DD-PBE0 on HSE06 geometries run on HfZrO4 (Pc), F on O's site next to La on Zr's site, polar orthorhombic phase, Hf and Zr in alternate (001) planes, charge -1, spin 1/2, on the O site with 1 Hf and 2 Zr at a mean 2.11 Å, about C1 symmetry, nucleus: Zr with 6 O at 2.11 to 2.42 Å and 1 F at 2.17 Å, with the most spin (remark: not checked against measurements; this charge is never the stable one) finished: e²qQ/h (⁹¹Zr) = 21.6 MHz
HSE run on diamond (C), Be–S complex (Be_C–S_C), charge -1, spin 1/2, about Cs symmetry, nucleus: C with 4 C at 1.53 to 1.56 Å, 2.48 Å from the atom with the most spin, mean of 2 alike finished: A(¹³C) principal value (smallest in magnitude) = 43.4 MHz, intermediate-magnitude principal value of the ¹³C hyperfine tensor = 44.3 MHz, largest-magnitude principal value of the ¹³C hyperfine tensor = 46.0 MHz, part of the ¹³C hyperfine constant a_iso due to core-electron spin polarization = 0.92 MHz
r²SCAN+rVV10 run on WSe₂ (P6₃/mmc), 2H polytype, pure shear stress on the (10-10) plane in the [-12-10] direction finished: lowest Christoffel eigenvalue ρv² over all propagation directions at 17.5% shear strain = -0.9 GPa
optB88-vdW//rev-vdW-DF2 run on CoCl₂* → CoCl* + Cl* on Co/Si-terminated CoSi(100) with 8.5 Cl/nm² preadsorbed, lateral cell area: 1.17 nm² (remark: the same calculation in rev-vdW-DF2 missed its lab check on clean surfaces' barriers; the surface itself rearranges; the layer rearranges into a higher form than its reference, and a lower one may exist; an adsorbed state may be short-lived; the barrier may be too high, as the path starts above the reactants' lowest state; the products may have a lower form, or attract; only an estimate, as no saddle converged) finished: reverse activation barrier from the separately adsorbed products = 0.60 eV